Simulation summary

r2SCAN run on K₃ScSi₂O₇ [P6₃/mmc] finished: in-plane electron effective mass m*_ab = 0.70 mₑ, electron effective mass along the c axis = 0.59 mₑ
r2SCAN run on LiCuSnS₃ [P2₁/m] finished: electron m* (∥ b) = 0.27 mₑ, electron effective mass at 6° from [101̄] = 1.3 mₑ, electron effective mass at 15° from [101] = 1.8 mₑ
r2SCAN+rVV10 run on Na₄BaP₂ [R3̄m] finished: in-plane electron effective mass m*_ab = 0.24 mₑ, electron effective mass along the c axis = 0.14 mₑ
r2SCAN run on K₃GdV₂O₈ [P2₁/m] finished: electron m* (∥ b) = 6.0 mₑ, electron effective mass m_e* at 2° from c = 8.9 mₑ
r2SCAN+rVV10 run on KYI₄ [C2/m] finished: electron m* (∥ b) = 0.35 mₑ, electron effective mass at 2° from the a axis = 1.4 mₑ, m_e* at 2° from the ab-plane normal = 33 mₑ
r2SCAN+U+rVV10 run on MnUI₆ [P3̄1m] finished: in-plane electron effective mass m*_ab = 8.0 mₑ, electron effective mass along the c axis = 6.8 mₑ
r2SCAN+rVV10 run on RaEuCl4 [P4/mmm] finished: in-plane electron effective mass m*_ab = 0.48 mₑ, electron effective mass along the c axis = 0.53 mₑ
r2SCAN run on CaPaAsO₂ [I4mm] finished: in-plane electron effective mass m*_ab = 0.37 mₑ, electron effective mass along the c axis = 6.7 mₑ
r2SCAN+rVV10 run on Sr₂ZnBr₆ [P2₁/c] finished: electron effective mass m_e* at 4° from c = 0.54 mₑ, electron m* (∥ b) = 0.56 mₑ, electron effective mass at 4° from the normal to the bc plane = 0.74 mₑ
r2SCAN+rVV10 run on Ca5As8 [C2/m] finished: electron m* (∥ b) = 0.32 mₑ, electron effective mass at 8° from the normal to the bc plane = 0.34 mₑ, electron effective mass m_e* at 8° from c = 1.2 mₑ
r2SCAN+U+rVV10 run on NiClF₃ [P1] finished: electron effective mass at 15° from the b axis = 9.7 mₑ, electron effective mass at 5° from [101̄] = 18 mₑ
r2SCAN run on Cs₂RbK₃F₆ [C2/m] finished: electron effective mass at 20° from [101̄] = 0.53 mₑ, conduction-band effective mass normal to that direction = 0.46 mₑ
r2SCAN run on SrBr2·2H2O [C2/c] finished: electron effective mass m_e* at 6° from c = 0.34 mₑ, electron m* (∥ b) = 0.35 mₑ, electron effective mass at 6° from the normal to the bc plane = 0.39 mₑ
r2SCAN+rVV10 run on Cs₂CePmSe₄ [P2/m] finished: electron m* (∥ b) = 0.58 mₑ, electron effective mass at 17° from the a axis = 0.61 mₑ, m_e* at 17° from the ab-plane normal = 0.68 mₑ
r2SCAN+rVV10 run on C₁₂H₁₄I₂N₂O₈ [P1̄] finished: electron effective mass at 10° from the a axis = 2.2 mₑ, m_e* at 13° from the ab-plane normal = 3.7 mₑ, m_e* at 4° from the (010) plane normal = 16 mₑ
r2SCAN+rVV10 run on CuInSiTe₄ [I4̄] finished: in-plane electron effective mass m*_ab = 0.54 mₑ, electron effective mass along the c axis = 0.66 mₑ
r2SCAN+U+rVV10 run on InCrSbF₆ [P1] finished: electron effective mass at 18° from [11̄1] = 0.59 mₑ, electron effective mass at 19° from the normal to the bc plane = 1.8 mₑ, electron effective mass at 18° from [011] = 3.4 mₑ
r2SCAN run on K₃(AsF₆)Cl₂ [C2/m] finished: electron m* (∥ b) = 1.1 mₑ, electron effective mass m_e* at 17° from c = 1.1 mₑ, electron effective mass at 17° from the normal to the bc plane = 1.2 mₑ
r2SCAN run on Ca2ZrO4 [Pbam] finished: electron effective mass along the c axis = 0.61 mₑ, a-axis electron effective mass = 1.2 mₑ, electron m* (∥ b) = 2.5 mₑ
r2SCAN+rVV10 run on Rb₂AgHg₂Cl₈ [C2/m] finished: electron m* (∥ b) = 1.6 mₑ
r2SCAN run on Ca₂MgCrN₄ [Pmn2₁] finished: a-axis electron effective mass = 2.2 mₑ, electron effective mass along the c axis = 4.9 mₑ, electron m* (∥ b) = 6.7 mₑ
r2SCAN run on RbCoHfS3 [P21/m] finished: electron m* (∥ b) = 0.32 mₑ, electron effective mass at 9° from the normal to the bc plane = 1.1 mₑ, electron effective mass m_e* at 9° from c = 3.3 mₑ
r2SCAN+rVV10 run on C₄H₁₀O₂SSn [Pnma] finished: electron m* (∥ b) = 0.48 mₑ, electron effective mass along the c axis = 0.66 mₑ, a-axis electron effective mass = 0.68 mₑ
r2SCAN run on K2Zr(IO3)6 [R-3] finished: in-plane electron effective mass m*_ab = 2.5 mₑ, electron effective mass along the c axis = 2.4 mₑ
r2SCAN+rVV10 run on Tl₂BaS₂ [R3̄m] finished: in-plane electron effective mass m*_ab = 0.46 mₑ, electron effective mass along the c axis = 0.82 mₑ
r2SCAN run on Mg₂InTaN₄ [I4̄2m] finished: in-plane electron effective mass m*_ab = 0.52 mₑ, electron effective mass along the c axis = 4.0 mₑ
r2SCAN run on NdDy₃S₆ [P2₁/m] finished: electron m* (∥ b) = 0.42 mₑ, m_e* at 7° from the ab-plane normal = 0.92 mₑ, electron effective mass at 7° from the a axis = 1.6 mₑ
r2SCAN run on Na₄Cr₂O₈·3H₂O [Fdd2] finished: electron effective mass along the c axis = 10 mₑ, a-axis electron effective mass = 22 mₑ
r2SCAN+rVV10 run on AgSbCl₆ [C2/m] finished: electron effective mass m_e* at 12° from c = 1.0 mₑ, electron m* (∥ b) = 2.3 mₑ, electron effective mass at 12° from the normal to the bc plane = 3.4 mₑ
r2SCAN+rVV10 run on Rb6AtCl5 [C2/m] finished: m_e* at 4° from the ab-plane normal = 0.41 mₑ, conduction-band effective mass normal to that direction = 0.40 mₑ
r2SCAN+rVV10 run on SrCa₂CdBr₈ [P2/m] finished: electron effective mass along [101] = 0.75 mₑ, conduction-band effective mass normal to that direction = 0.53 mₑ
r2SCAN+rVV10 run on AgGaGe2Se6 [Cc] finished: electron m* (∥ b) = 0.98 mₑ, electron effective mass m_e* at 4° from c = 1.4 mₑ, electron effective mass at 4° from the normal to the bc plane = 1.9 mₑ